DFT results

Task: estimate the sX-LDA result for the neutral P vacancy (4-fold site) in CaP4 (space group P21/c) (30-site supercell).
Answer: calculated widest DOS gap near the Fermi level EF 0.445 eV, calculated energy gap between occupied and unoccupied states 0.445 eV, total spin magnetic moment of the cell 1 μ_B and largest atomic spin magnetic moment 0.283 μ_B

Q: What does MACE-MPA-0 (machine-learned potential) give for scandium(III) telluride (11-20) (space group R-3) (d_slab = 3.5 Å)?
A: The specific surface energy is 0.53 J/m2.

Task: estimate the mTASK result for Sc3NiAu2 (10-10) (space group P-3m1) (d_slab = 12.1 Å).
Answer: DOS near EF (about ±0.2 eV) 0.600 states/eV per atom

Task: estimate the HISS+SOC result for a (101) surface slab of BaPt4Al4 (thickness ≈ 8 Å, indices referred to the ordered cell, Zn substituted for the outermost Al).
Answer: work function φ 4.27 eV

Q: What does r2SCAN meta-GGA give for a neutral Sb-on-As antisite (site 1 of 2) in Y6Sb2As3Te (space group P-1) (36-atom cell, from the pure elements)?
A: The formation energy E_f is 1.06 eV.

Q: What does r2SCAN+D3(BJ)-ATM give for GeSi3C3Sn (space group Amm2)?
A: The DOS near EF (about ±0.4 eV) is 0.080 states/eV per atom.

Q: What does HSE06+D3(BJ) give for ZrSnSe4 (space group P21/m)?
A: The calculated widest DOS gap near the Fermi level EF is 0.824 eV and the calculated energy gap between occupied and unoccupied states is 0.824 eV.

Task: estimate the DFT (PBEsol) result for WPt6Cu5 (space group Cmmm).
Answer: DOS near EF (about ±0.4 eV) 0.511 states/eV per atom

Q: What does r2SCAN meta-GGA give for neutral vanadium on the Fe site in VFe2Pt9 (space group P4/mmm) (48-site supercell)?
A: The average nearest-neighbor outward relaxation at the defect site is -0.006 Å and the largest displacement of a host atom is 0.013 Å.

Task: estimate the DFT (PBEsol) result for As-site Sn (site 3 of 3) in Ga2Al4P3As3 (space group Pm) (1 of 6 replaced) (remark: doubtful: the moment doesn't fit the electron count, so bands are partly filled on this k-mesh).
Answer: total spin magnetic moment of the cell 0.553 μ_B and largest atomic spin magnetic moment 0.131 μ_B

Task: estimate the SevenNet-0 (machine-learned potential) result for Ba-site Sr in Ba2Pt4Ga3Sb (space group C222) (1 of 6 replaced).
Answer: substitution energy E_sub -0.02 eV

In experiments on bulk GeO2 (rutile, P42/mnm), the band gap is 4.68 eV.
Q: What does HSEsol give for germanium dioxide (1 0 0) (space group Pna21) (d_slab = 5.2 Å)?
A: The calculated Eg is 5.49 eV.

Q: What does r2SCAN+D3(BJ) give for a 2D sheet of HgPF6Br (space group P1) (2-layer stack) (remark: doubtful)?
A: The mh* (harmonic average over directions) is 5.064 m₀.

Q: What does DFT (PBEsol) give for Ti4IrCo (space group P4/mmm)?
A: The V/N is 14.4 A^3/atom.

Q: What does HSE06 hybrid DFT give for CuAuSn (space group I4/mmm) (remark: doubtful: it includes the strain energy of another functional's geometry)?
A: The formation energy is -0.10 eV atom⁻¹.

Q: What does HSE06 hybrid DFT give for Cu-site Ag in MgCu4In (space group F-43m) (1 of 16 replaced)?
A: The DOS near EF (about ±0.4 eV) is 0.330 states/eV per atom.

Task: estimate the r2SCAN meta-GGA result for Mg-site Na in magnesium metagermanate ilmenite (1 of 8 replaced).
Answer: total spin magnetic moment of the cell 1 μ_B and largest atomic spin magnetic moment 0.111 μ_B

Q: What does DFT (PBEsol) give for LaAuZnAs2 (11-20) (space group P3m1) (d_slab = 8.6 Å)?
A: The conduction band minimum below the vacuum level is 3.34 eV.

Q: What does r2SCAN meta-GGA give for TiNbMnRu (1 1 0) (space group P4mm) (d_slab = 15.0 Å)?
A: The specific surface energy is 2.84 J/m2.

Task: estimate the r2SCAN meta-GGA result for Sc-site Nb in ScNi2In (space group Fm-3m) (doped with 12.5% niobium).
Answer: DOS near EF (about ±0.4 eV) 0.661 states/eV per atom

Task: estimate the r2SCAN meta-GGA result for the (101) surface of Nb5VW4 (space group P4/mmm) (12.5 Å film).
Answer: specific surface energy 3.28 J/m2

Q: What does DFT (PBEsol) give for the (0001) surface of Ga2PAs (space group R-3m) (13.0 Å film)?
A: The specific surface energy is 1.39 J/m2.

Q: What does DFT-LDA give for the neutral O vacancy (site 4 of 4) in silver(II) sulfate (space group P-1) (36-site supercell)?
A: The DOS near EF (about ±0.4 eV) is 0.286 states/eV per atom.

Task: estimate the r2SCAN+D3(BJ) result for CsK2AsO4 (space group I-42m).
Answer: V/N 19.7 A^3/atom